Calculated properties

Compound	System	Method	Remark	Result
IrSn₂/Ge (111) Schottky junction	-	r2SCAN with HSE06 band edges	this method failed its lab check	n-type Schottky barrier 0.60 eV; p-type Schottky barrier 0.05 eV
hexagonal Ru (0001) contact on rhombohedral RhF₃ (01-12)	-	r2SCAN+rVV10 with HSE06 band edges	this method failed a lab check: a barrier's change between two metals on one substrate	n-type Schottky barrier 1.67 eV; p-type Schottky barrier 1.53 eV
La in place of Ti at the interface of TiSi(111) on Si(001)	1.12×10¹⁴ per cm²	DFT-HSE06	an idealized interface; the same calculation in r2SCAN failed its lab check	Schottky barrier height for electrons 0.52 eV; SBH for holes 0.63 eV
P-6m2 WC(10-10) on P-4m2 InGaSb2(001) [zincblende (100)]	-	r2SCAN+rVV10 with HSE06 band edges	this method failed a lab check: a barrier's change between two metals on one substrate	n-type Schottky barrier 0.20 eV; p-type Schottky barrier -0.09 eV
Ni₅Ga₃/3C-SiC (110) Schottky junction	-	r2SCAN with HSE06 band edges	this method failed its lab check	n-type Schottky barrier 0.65 eV; p-type Schottky barrier 1.57 eV
PtSi(110)/Si₀.₅Ge₀.₅(111) contact	-	DFT-HSE06	an idealized interface; the same calculation in r2SCAN failed its lab check	Schottky barrier height for electrons 0.99 eV; SBH for holes -0.07 eV
Pd in place of Ni at the interface of NiSi(010) on Si(001)	1.69×10¹⁴ per cm²	DFT-r2SCAN	an idealized interface; this method failed its lab check	Schottky barrier height for electrons 0.50 eV; SBH for holes 0.28 eV
AlB2-type YSi₂ (10-10) contact on orthorhombic In₄Se₃ (010)	-	r2SCAN+rVV10 with HSE06 band edges	this method failed a lab check: a barrier's change between two metals on one substrate	n-type Schottky barrier 0.43 eV; p-type Schottky barrier 0.20 eV
Pd (111) on a CaWO₄ (112) substrate	-	r2SCAN+rVV10 with HSE06 band edges	-	n-type Schottky barrier 2.04 eV
amorphous In0.6Si0.4O1.46N0.16 on 4H-SiC	-	r2SCAN with hybrid band edges	a learned potential made the glass; this method failed a lab check: barrier for electrons	conduction band lineup (In₀.₆Si₀.₄O₁.₄₆N₀.₁₆ measured from 4H-SiC) -1.62 eV
monoclinic Pt₅Se₄ (001) contact on monoclinic Y₂Si₂O₇ (010)	-	r2SCAN+rVV10 with HSE06 band edges	this method failed a lab check: a barrier's change between two metals on one substrate	n-type Schottky barrier 4.18 eV; p-type Schottky barrier 2.43 eV
P6/mmm YSi2(11-20) on Fm-3m RaF2(111)	-	r2SCAN+rVV10 with HSE06 band edges	this method failed a lab check: a barrier's change between two metals on one substrate	n-type Schottky barrier 2.20 eV; p-type Schottky barrier 5.60 eV
ScSe/6H-SiC (000-1) Schottky junction	-	r2SCAN with HSE06 band edges	this method failed its lab check	n-type Schottky barrier 1.44 eV; p-type Schottky barrier 1.46 eV
Si covered by a-Si₀.₉Mg₀.₁O₁.₉	-	r2SCAN with hybrid band edges	a learned potential made the glass; this method failed its lab check	conduction band lineup (Si₀.₉Mg₀.₁O₁.₉ measured from Si) 2.209 eV; valence band lineup (Si measured from Si₀.₉Mg₀.₁O₁.₉) 5.541 eV
TiN (001) on a KBr (110) substrate	-	r2SCAN+rVV10 with HSE06 band edges	-	n-type Schottky barrier 1.36 eV
Sc on AlGaAs2(110)	-	r2SCAN with HSE06 band edges	this method failed a lab check: a barrier's change between two contacts on one III–V crystal; this method failed a lab check: a barrier's change between two nitrides or other such compounds on Si or Ge	n-type Schottky barrier 0.60 eV; p-type Schottky barrier 1.14 eV
I4/m Ta4N5(001) on Fd-3m Lu2Ti2O7(100)	-	r2SCAN+rVV10 with HSE06 band edges	this method failed a lab check: a barrier's change between two metals on one substrate	n-type Schottky barrier 1.15 eV; p-type Schottky barrier 3.12 eV
Fd-3m LaMg2(111) on P-6m2 InSe(0001)	-	r2SCAN+rVV10 with HSE06 band edges	this method failed a lab check: a barrier's change between two metals on one substrate	n-type Schottky barrier 0.56 eV; p-type Schottky barrier 0.55 eV
cubic CoAl (110) contact on cubic BAs (110)	-	r2SCAN+rVV10 with HSE06 band edges	this method failed a lab check: a barrier's change between two metals on one substrate	n-type Schottky barrier 1.27 eV; p-type Schottky barrier 0.48 eV
Pb (111) on a HfSiO₄ (100) substrate	-	r2SCAN+rVV10 with HSE06 band edges	-	n-type Schottky barrier 2.22 eV
YAu/AlGaAs₂ (001) Schottky junction	-	r2SCAN with HSE06 band edges	this method failed its lab check	n-type Schottky barrier 0.21 eV; p-type Schottky barrier 1.53 eV
cubic TiC (100) contact on orthorhombic Mg₂SiO₄ (100)	-	r2SCAN+rVV10 with HSE06 band edges	this method failed a lab check: a barrier's change between two metals on one substrate	n-type Schottky barrier 3.60 eV; p-type Schottky barrier 3.18 eV
In-doped NiGe(101)/Ge(111) interface (In on Ge site)	1.79 × 10¹⁴ atoms per square centimeter	DFT-r2SCAN	the Fermi level reaches a band edge; an idealized interface; this method failed its lab check	Schottky barrier height for electrons 0.33 eV; SBH for holes 0.03 eV
Pt₂Si/Si (111) Schottky junction, with segregated Pd	-	r2SCAN with HSE06 band edges	this method failed its lab check	n-type Schottky barrier 0.68 eV; p-type Schottky barrier 0.44 eV
NbAu₂/GaN (10-10) Schottky junction	-	r2SCAN with HSE06 band edges	this method failed its lab check	n-type Schottky barrier 0.70 eV; p-type Schottky barrier 2.45 eV
monolayer GaS on VS2	-	r2SCAN+rVV10 with HSE06 band edges	this method failed a lab check: a barrier's change between two contacts, against spectra	n-type Schottky barrier 1.924 eV; p-type Schottky barrier 1.351 eV
4H-SiC covered by a-Sr₀.₆Hf₀.₄O₁.₄	-	r2SCAN with hybrid band edges	a learned potential made the glass; this method failed a lab check: barrier for electrons	conduction band lineup (Sr₀.₆Hf₀.₄O₁.₄ measured from 4H-SiC) 0.008 eV
Sr (111) on a LaOBr (001) substrate	-	r2SCAN+rVV10 with HSE06 band edges	-	n-type Schottky barrier 0.44 eV
Cu (111) on a MgTiO₃ (10−14) substrate	-	r2SCAN+rVV10 with HSE06 band edges	-	n-type Schottky barrier 1.19 eV
AlGaAs₂ covered by a-Si₀.₇Ta₀.₃O₂.₁₅	-	r2SCAN with hybrid band edges	a learned potential made the glass; this method failed its lab check	conduction band lineup (Si₀.₇Ta₀.₃O₂.₁₅ measured from AlGaAs₂) 0.99 eV; valence band lineup (AlGaAs₂ measured from Si₀.₇Ta₀.₃O₂.₁₅) 5.31 eV
rhombohedral HgIn (01-12) contact on c-BN (100)	-	r2SCAN+rVV10 with HSE06 band edges	this method failed a lab check: a barrier's change between two metals on one substrate	n-type Schottky barrier 3.95 eV; p-type Schottky barrier 1.85 eV
hexagonal Re (10-10) contact on cubic SrMnO₃ (111)	-	r2SCAN+rVV10 with HSE06 band edges	this method failed a lab check: a barrier's change between two metals on one substrate	n-type Schottky barrier 0.38 eV; p-type Schottky barrier 1.57 eV